* Au3AgZn4 (R-3m): MACE-MPA-0 (machine-learned potential) (remark: without LO-TO splitting) highest-frequency Γ mode without LO–TO splitting 144 cm^-1
* Ni2In2Bi (P3m1): GGA-PBEsol (remark: without LO-TO splitting) highest-frequency Γ mode without LO–TO splitting 197 cm^-1
* Cs2LiFeCl6 (#225): GGA-PBEsol (remark: not the ground state; without LO-TO splitting) highest-frequency Γ mode without LO–TO splitting 275 cm^-1
* Pt2CuAl (#139): MACE-MPA-0 (machine-learned potential) (remark: without LO-TO splitting) highest-frequency Γ mode without LO–TO splitting 242 cm^-1
* KHgS (#12): GGA-PBEsol (remark: without LO-TO splitting) highest-frequency Γ mode without LO–TO splitting 218 cm^-1
* Ta5WC6 (#12): GGA-PBEsol (remark: without LO-TO splitting) highest-frequency Γ mode without LO–TO splitting 701 cm^-1
* YNbN2 (#194): PET-OMat-S (machine-learned potential) (remark: without LO-TO splitting) highest-frequency Γ mode without LO–TO splitting 616 cm^-1
* Cd2In2O5 (#160): MACE-MPA-0 (machine-learned potential) (remark: without LO-TO splitting) highest-frequency Γ mode without LO–TO splitting 545 cm^-1
* SrLaAg2Ge2 (#164): GGA-PBEsol (remark: without LO-TO splitting) highest-frequency Γ mode without LO–TO splitting 184 cm^-1
* Tl2MnSnCl6 (#148): GGA-PBEsol (remark: not the ground state; without LO-TO splitting) highest-frequency Γ mode without LO–TO splitting 257 cm^-1
* MgZrPdCu (#216): GGA-PBEsol (remark: without LO-TO splitting) highest-frequency Γ mode without LO–TO splitting 269 cm^-1
* Y3RhIn2Al3 (#189): GGA-PBEsol (remark: without LO-TO splitting) highest-frequency Γ mode without LO–TO splitting 328 cm^-1
* PbSnSSe (R3m): GGA-PBEsol (remark: without LO-TO splitting) highest-frequency Γ mode without LO–TO splitting 226 cm^-1
* TaVWSi6 (#42): PET-OMAD-S (machine-learned potential) (remark: without LO-TO splitting) highest-frequency Γ mode without LO–TO splitting 407 cm^-1
* CsPbTlBr6 (#149): GGA-PBEsol (remark: without LO-TO splitting) highest-frequency Γ mode without LO–TO splitting 146 cm^-1
* Sc3RhGa3Si2 (#189): PET-OMat-S (machine-learned potential) (remark: without LO-TO splitting) highest-frequency Γ mode without LO–TO splitting 309 cm^-1
* Sc4InGaN2 (#187): GGA-PBEsol (remark: without LO-TO splitting) highest-frequency Γ mode without LO–TO splitting 469 cm^-1
* NbZnGa (#129): GGA-PBEsol (remark: without LO-TO splitting) highest-frequency Γ mode without LO–TO splitting 257 cm^-1
* BaRh2GeP (#107): PET-OMat-S (machine-learned potential) (remark: without LO-TO splitting) highest-frequency Γ mode without LO–TO splitting 334 cm^-1
* Fr2AgAuCl6 (#139): GGA-PBEsol (remark: without LO-TO splitting) highest-frequency Γ mode without LO–TO splitting 320 cm^-1
* SrMgAgZn (#160): PET-MAD-S 1.6 (machine-learned potential) (remark: without LO-TO splitting) highest-frequency Γ mode without LO–TO splitting 260 cm^-1
* Y3AgCu2 (P4/mmm): GGA-PBEsol (remark: without LO-TO splitting) highest-frequency Γ mode without LO–TO splitting 161 cm^-1
* Ti3Cr2N5 (#71): PET-OMat-S (machine-learned potential) (remark: without LO-TO splitting) highest-frequency Γ mode without LO–TO splitting 582 cm^-1
* Cd4ZnS4Se (#160): GGA-PBEsol (remark: without LO-TO splitting) highest-frequency Γ mode without LO–TO splitting 318 cm^-1
* BaCuO4 (#2): WC (remark: without LO-TO splitting) highest-frequency Γ mode without LO–TO splitting 1181 cm^-1
* Y3BiTe2 (#12): PET-OMat-S (machine-learned potential) (remark: without LO-TO splitting) highest-frequency Γ mode without LO–TO splitting 158 cm^-1
* YAuO (#129): MACE-MPA-0 (machine-learned potential) (remark: without LO-TO splitting) highest-frequency Γ mode without LO–TO splitting 494 cm^-1
* ScZrZn2 (#123): GGA-PBEsol (remark: without LO-TO splitting) highest-frequency Γ mode without LO–TO splitting 212 cm^-1
* LaN2 (#15): GGA-PBEsol (remark: without LO-TO splitting) highest-frequency Γ mode without LO–TO splitting 1349 cm^-1
* Y6In5Ga (#65): PET-OMat-S (machine-learned potential) (remark: without LO-TO splitting) highest-frequency Γ mode without LO–TO splitting 174 cm^-1
* Nb2TiMoC4 (#119): PET-MAD-S 1.6 (machine-learned potential) (remark: without LO-TO splitting) highest-frequency Γ mode without LO–TO splitting 588 cm^-1
* Ca2Cu2PAs (#187): PET-MAD-S 1.6 (machine-learned potential) (remark: without LO-TO splitting) highest-frequency Γ mode without LO–TO splitting 259 cm^-1